DFT results

At the optB86b-vdW level, Hf3ZrMo2Ge4 (#38) (remark: doubtful: it includes the strain energy of another functional's geometry) shows an excess enthalpy over a mechanical mixture of P4/mbm Hf2MoGe2 and P4/mbm Zr2MoGe2 of -0.179 meV per atom.